compound  space group  case  theory  remark  result
hafnon (hafnium(IV) silicate)  -  P_Si-P_Si complex, charge -1, spin 1/2, about C1 symmetry, nucleus: O with 1 P at 1.58 Å and 2 Hf at 2.17 to 2.35 Å, 3.15 Å from the atom with the most spin  r²SCAN on HSE06 geometries  this charge is never the stable one  eQV_zz/h at the ¹⁷O nucleus -5.45 MHz; Voronoi spin population of the atom 0.019 electrons
surface-bound CH3N(CH3)CH2CHCH2 on aluminum-terminated Ni2Al3(10-11)  -  -  detailed balance with unit sticking on rev-vdW-DF2  this method missed its lab check on binding energies  log10 k_des(200 °C) in s⁻¹ -7.5; log10 k_des(300 °C) in s⁻¹ -2.7; log10 k_des(400 °C) in s⁻¹ 0.6
zircon (ZrSiO4)  -  Al_Si-F_O complex, charge -1, spin 1/2, about Cs symmetry, nucleus: O with 1 Si at 1.61 Å and 2 Zr at 2.19 to 2.21 Å, 2.21 Å from the atom with the most spin, mean of 2 alike  PBEsol on HSE06 geometries  -  isotropic ¹⁷O hyperfine constant A_iso 5.45 MHz; ¹⁷O dipolar hyperfine coupling T (A∥ = a_iso + 2T) -0.73 MHz; Voronoi spin population of the atom 0.027 electrons
4H-carborundum  -  Ge_Si-S_C complex, on the C h site and the Si h site, net spin polarization 0 μB in the +2 charge state and 1 μB in the +1 charge state  HISS  the pair isn't bound at some charges; from an extrapolated curve; such values missed their lab check  lattice relaxation energy in charge state +1, starting from the relaxed structure of charge state +2 0.53 eV; S (q = +1, from the q = +2 geometry) 11
C2H4 adsorbed on Rh(100)  -  -  detailed balance with unit sticking on RPBE//rev-vdW-DF2  the same calculation in rev-vdW-DF2 missed its lab check on binding energies  log10 k_des(200 °C) in s⁻¹ 9.5; log10 k_des(300 °C) in s⁻¹ 10.6; log10 k_des(400 °C) in s⁻¹ 11.4
hafnium zirconate  Pc  Al_Zr-N_O complex, polar orthorhombic phase, Hf and Zr in alternate (001) planes, charge +3, spin 1/2, on the O site with 1 Hf and 2 Zr at a mean 2.11 Å, about C1 symmetry, nucleus: N with 2 O at 1.32 to 1.35 Å and 1 Al at 1.94 Å, part of the defect and with the most spin  r²SCAN on HSE06 geometries  in a test radical the isotropic part was over 25% off the all-electron value  ¹⁴N isotropic hyperfine coupling constant 55.4 MHz; nitrogen-14 anisotropic hyperfine parameter (A∥ − a)/2 35.3 MHz
clean monoclinic HfO2(001) surface  -  C atom (bonded to 3 H and C; one of 2 alike) of intact adsorbed AlMe2(OiPr), adsorption density 0.95 nm⁻²  r²SCAN on r²SCAN+rVV10 geometries  the surface is metastable, as it has a lower form; at best metastable, as a reacted form is lower; a bond of the surface opens  ground-state Bader charge of C -0.01 e; final-state partial charge on C from Bader analysis, including the charge of the core hole -1.11 e; screening electrons gained by the adsorbate with the core hole (Bader count, which overstates charge transfer) 0.11; range (max − min) of C 1s shifts over like atoms in the initial-state approximation 0.20 eV
the aqueous cleavage of the Si-Si bond of SiH2(OH)-SiH3 (a cluster model of silicon) by water (helped by NH3)  -  3 further explicit waters, etchant at 1 mol/L, associative path  B3LYP-D4/C-PCM  this method missed its lab check  free energy difference at 25 °C between the two points that fix the ωB97M-V barrier (upper minus lower) 65.6 kJ mol⁻¹
Mg/Mo co-substituted Pca2₁ HfO2 (Mg on 3.12% of cation sites, Mo on 3.12% of cation sites)  -  0 GPa, one Hf30MgMoO64 quasirandom supercell, spatially uniform +P to −P switching, tetragonal pathway  r2SCAN meta-GGA  the same calculation in r2SCAN+rVV10 missed its lab check; real films switch at far lower fields  intrinsic coercive field for forward switching, from the steepest slope of the energy path 12.6 MV/cm; intrinsic switching field from the maximum slope of the energy path, backward 15.4 MV/cm
the reaction CH3CH2I* → C2H5* + I* on Mo(110) precovered with 5.3 I per nm²  -  1.12 nm² cell  harmonic transition-state theory on rev-vdW-DF2  this method missed its lab check on clean surfaces' barriers  log10 of the forward rate constant in s⁻¹ at 200 °C 6.9; log10 of the forward rate constant in s⁻¹ at 300 °C 8.0; log10 of the forward rate constant in s⁻¹ at 400 °C 8.7
polar orthorhombic (Pca21) Hf0.25Zr0.75O2 with La on 6.25% of the cation sites and compensating vacancies on 1.56% of the O sites  -  stress-free, one quasi-random Zr23Hf7La2O63 cell  r²SCAN+rVV10  -  cell volume divided by the number of cation sites 34.37 Å^3; d_polar, anion average, referenced to fluorite sites 0.278 Å
SnO2 in non-crystalline form  -  one Kr atom, most stable location in one simulation box, center-to-nearest-atom distance in undisturbed glass: 2 Å, shortest contact: Kr···O 2.74 Å  r²SCAN on r²SCAN+rVV10 geometries  not checked against measurements; a learned potential made the glass; bonds of the glass change  solution energy (relative to the free gas, negative if bound) 2.74 eV
bond scission Si2H6* → SiH3SiH2* + H* on Ru/Si-terminated CsCl-structure RuSi(110) bearing 3.1 coadsorbed PF3 per nm²  -  supercell area of 0.97 nm²  rev-vdW-DF2  this method missed its lab check on clean surfaces' barriers; an adsorbate has partly split; it may split as it lands  E_a from the adsorbed reactant 0.80 eV
OOH* dissociation to OH* + O* at the (111) surface of platinum  -  -  harmonic transition-state theory on r²SCAN+rVV10//rev-vdW-DF2  the same calculation in rev-vdW-DF2 missed its lab check on barriers; no saddle was found on the path  log10 of the forward rate constant in s⁻¹ at 200 °C 13.0; log10 of the forward rate constant in s⁻¹ at 300 °C 13.1; log10 of the forward rate constant in s⁻¹ at 400 °C 13.1; log₁₀(k_−1/s⁻¹), reverse step, per site with θ = 1 for each reacting adsorbate, T = 300 °C -4.8
amorphous In-Ga-Zn oxide (In:Ga:Zn = 1:3:2)  -  Ga atom (bonded to 4 O at 1.85 to 1.92 Å), defect-free, quenched sample 8  HSE06 on r²SCAN geometries  such values missed their lab check; a learned potential made the glass  quadrupole interaction constant C_Q of the ⁷¹Ga nucleus -17.2 MHz
freestanding HfO2 membrane with (111) faces and 6 cation layers, derived from the polar oIII polymorph (Pca2_1)  -  polarization ∥ c, OH⁻ on +P and H⁺ on −P, 1 of each per 45 Å² cell, with 2 Gd_Hf and 1 O vacancy, dopants placed mid-slab  one-shot HSE06 on r²SCAN+rVV10 orbitals and geometries  not checked against measurements; the doped film is only metastable; sensitive to the arrangement of H; the k-mesh can miss a band edge; 4f levels left out  ionization potential E_vac − E_VBM at the positively polarized surface 7.30 eV; E_vac − E_VBM at the negative polar surface 6.70 eV; electron affinity E_vac − E_C on the side with positive bound polarization charge 1.67 eV; χ (P⁻ surface) 1.07 eV; calculated E_gap (counting any surface states) 5.63 eV
am-Ga2O3  -  O atom (of a hydroxyl; neighbours Ga at 2.05 Å (which has 6 O), Ga at 2.12 Å (5 O), Ga at 2.19 Å (5 O); H at 0.979 Å; 0.98 Å from the defect) at interstitial H (charge +1; as a hydroxyl; nearest metals Ga at 2.5 Å, Ga at 2.5 Å, Ga at 2.6 Å, Ga at 2.8 Å and Ga at 2.8 Å)  HSE06 on r²SCAN geometries  such values missed their lab check; a learned potential made the glass  electric quadrupole coupling constant C_Q of the O-17 nucleus -5.13 MHz; quadrupolar asymmetry parameter η_Q 0.21
amorphous Ga-Zn oxide (Ga:Zn = 1:1)  -  O atom (bonded to 1 Ga and 3 Zn; 3.44 Å from the defect) at an O vacancy (charge 0; the missing O was bonded to 2 Ga and 1 Zn; nearest metals Ga at 1.4 Å, Zn at 1.9 Å, Ga at 2.0 Å, Ga at 3.3 Å and Ga at 3.4 Å)  r2SCAN meta-GGA  not checked against measurements; a learned potential made the glass; with the core hole its sign may differ  O 1s binding energy shift in the initial-state approximation, relative to the O mean in the pristine film 0.24 eV; O 1s binding energy shift in the initial-state approximation, relative to the same atom without the defect -0.33 eV
HI on the (0001) surface of ruthenium precovered with 11.8 fluorine atoms per nm²  -  supercell area of 1.02 nm²  rev-vdW-DF2  this method missed its lab check on clean surfaces; an adsorbed state may be short-lived  ΔE_ads relative to the clean surface (positive = weaker adsorption) 0.24 eV
all-amorphous SiO2-on-InGaZnO4 stack  -  O atom (bonded to 1 Ga at 1.97 Å and 2 In at 2.10 to 2.11 Å; 2.4 Å from the defect's centre; 1.4 Å into the amorphous InGaZnO4 from the interface) at an O vacancy (charge +2; 2.2 Å into the amorphous InGaZnO4 from the interface) in a stack  r²SCAN ΔSCF on HSE06 geometries  atoms' shifts narrowly missed their lab check; one small model of the interface; includes a wider rearrangement of the stack; an unsure alignment; the defect has rebonded away from its first site  O 1s binding energy shift with respect to the same atom without the defect 0.51 eV
F-terminated Ge(110) (one F per surface Ge atom)  -  etch step (*Ge)(*GeF)2GeF + HF(g) → (*GeF)2GeF2 + *GeH (HF breaking the Ge-Ge back bond), cell area 1.36 nm²  transition-state theory on r²SCAN+rVV10  this method missed its lab check on barriers  log10(r/s⁻¹) for barrier crossing per vacant site from the gas at 1 Torr and 25 °C -11.8; log10(r/s⁻¹) for barrier crossing per vacant site from the gas at 1 Torr and 250 °C -5.3; log10(r/s⁻¹) for barrier crossing per vacant site from the gas at 1 Torr and 600 °C -1.8; log₁₀ of the surface reaction rate constant k (s⁻¹) from the adsorbed state at 25 °C -8.4; log₁₀ of the surface reaction rate constant k (s⁻¹) from the adsorbed state at 250 °C 0.7; log₁₀ of the surface reaction rate constant k (s⁻¹) from the adsorbed state at 600 °C 5.6
CaMgSi2O6 in non-crystalline form  -  reaction Ca-O + H2 → Ca-H + H-O of one molecule with one Ca-O bond, one representative bond (d = 2.47 Å), attacked Ca with 5 O neighbours, leaving O with 1 Si, 2 Mg and 1 Ca neighbours at 92°, 97°, 117° to the bond  transition-state theory on r²SCAN+rVV10  not checked against measurements; a learned potential made the glass; other bonds change too; rough, as the saddle's unstable mode wasn't resolved; no tunnelling or back reaction  log₁₀ A (pre-exponential factor A in s⁻¹, with zero-point correction, 25 °C) 11.5; log₁₀ A (pre-exponential factor A in s⁻¹, with zero-point correction, 400 °C) 11.8; log₁₀ A (pre-exponential factor A in s⁻¹, with zero-point correction, 900 °C) 11.8
a-InGaZnO (In:Ga:Zn = 2:1:3)  -  In atom (bonded to 5 O at 2.06 to 2.24 Å), defect-free, melt-quenched sample 4  r2SCAN meta-GGA  such values missed their lab check, which had only other elements; a learned potential made the glass  ¹¹⁵In quadrupole coupling C_Q (eQV_zz/h) -272 MHz; quadrupolar asymmetry parameter η_Q 0.26
decomposition of MoCl5* to MoCl4* + Cl* over silicon-terminated tetragonal MoSi2(112) with preadsorbed molybdenum (19.4 atoms/nm²)  -  supercell area of 1.24 nm²  harmonic transition-state theory on optB88-vdW//rev-vdW-DF2  the same calculation in rev-vdW-DF2 missed its lab check on clean surfaces' barriers; an adsorbed state may be short-lived; it may split as it lands; the surface itself rearranges; the layer rearranges into a lower form than its reference; the saddle has no imaginary mode on a rigid slab; further bonds break past the saddle  log₁₀(k_−1/s⁻¹), reverse step, per site with θ = 1 for each reacting adsorbate, T = 300 °C -4.6
non-crystalline In-Ga oxide of metal composition In:Ga = 3:1  -  Ga atom (neighbours O at 1.89, 1.91, 1.94 and 2.05 Å; H at 1.65 Å; nearest metal In at 3.15 Å; 1.65 Å from the defect) at an O vacancy holding two H (charge 0; as two H on metals; the missing O was bonded to 3 In and 1 Ga; nearest metals Ga at 2.1 Å, In at 2.2 Å, In at 2.2 Å, In at 2.3 Å and In at 3.6 Å)  LAK on r²SCAN geometries  such values missed their lab check; a learned potential made the glass  quadrupole interaction constant C_Q of the ⁷¹Ga nucleus -18.2 MHz; quadrupolar asymmetry parameter η_Q 0.77
Al2SbAs  P-4m2  Pd_Al defect, alloy with an ordered atomic arrangement  HSE06 hybrid DFT  spin-orbit coupling matters here, and is left out; less sure for a partly filled d or f shell  donor level (0/1+) above E_v 0.26 eV; donor level (0/1+) below E_c 1.08 eV; acceptor level (1-/0) above E_v 0.73 eV; acceptor level (1-/0) below E_c 0.61 eV
zinc-blende AlAs  F-43m  interstitial F, charge -1, no free-carrier scattering, 1e20 defects/cm³  HSE06 (partly with r²SCAN force constants) + T-matrix and Boltzmann transport  the same calculation in r2SCAN missed its lab check on dopants that give free carriers; the defect's scattering is probably a little low  lattice thermal conductivity suppression (1 − κ_L/κ_L,0) at 300 K 56 %; added lattice thermal resistivity Δ(1/κ_L) at 300 K 13 m K/kW
cobalt monoaluminide  Pm-3m  [100] tensile deformation with full transverse and shear relaxation  r2SCAN meta-GGA  run without spin, though a magnetic state lies lower at the highest stress  volume change at 15% tensile strain 5.5 %; volume change at 17.5% tensile strain 6.1 %; volume change at 20% tensile strain 6.7 %; volume change at 22.5% tensile strain 7.3 %; volume change at 25% tensile strain 8.0 %
clean silver (111) surface  -  ordered monolayer of the phosphonic acid C11H25O3P (R-PO(OH)2 → RPO3H* + ½ H2, R = undecyl), 3.97 molecules/nm², 2 per cell  optB88-vdW on rev-vdW-DF2 geometries  not checked against measurements; noisy by about 0.05 eV  bare-surface work function Φ_0 4.81 eV
As on Ga's site near the interface of Al2O3 on In0.5Ga0.5As(110)  -  5.0 Å into the In0.5Ga0.5As from interface 2, the lower (110) face of In0.5Ga0.5As against Al2O3, at a site bonded to 4 As  HSE06 hybrid DFT  one site in one model; this method missed its lab check  Hubbard U of the defect level, U_eff, with q = +1 as the middle charge state 0.30 eV
otherwise clean Si0.5Ge0.5(001)-(2×1) strained to the Si lattice constant (−2.0%)  -  reaction Ge2H5* → GeH2* + GeH3* (decomposition of an adsorbed fragment; the group's GeH3 moves to a surface Si atom that is three or more bonds from its site, and its Ge atom bonds to a surface Ge atom that is two bonds from its site) at the two atoms of one dimer (Si-Ge2H5 and Si-H), 2.36 nm² supercell  RPBE//r²SCAN+rVV10  not checked against measurements; a bare dimer is flat rather than buckled in some state; a state with two lone dangling bonds may have a lower, spin-polarized form; its electronic state is in doubt; one random arrangement of the alloy; other bonds change too; the surface rearranged as it relaxed  reaction energy (negative = exothermic) 0.46 eV
Sn-substituted AlSb (F-43m, 3.12% Sn occupancy on the Al site, 5.4×10²⁰ cm⁻³)  -  ordered doping with neutral centers, lattice parameters constrained to undoped r2SCAN+rVV10 values, excluding spin-orbit coupling  LAK on r²SCAN geometries  not checked against measurements; its carriers are neither clearly free nor bound  total magnetic moment per dopant 0.77 Bohr magnetons; μ(Sn) 0.08 Bohr magnetons; magnetization on the sites adjacent to Sn 0.28 Bohr magnetons